Computed values

Q: What does r2SCAN give for Zn_Mg in MgNi2Cu3 intermetallic (P6/mmm) (substituted fraction x = 1/6)?
A: The unit-cell edge length a is 4.733 Å, the cell parameter along the c axis is 4.013 Å, the average nearest-neighbor distance at the 6-coordinate dopant site is 2.535 Å and the lattice volume change on a per-atom basis is -0.307 %.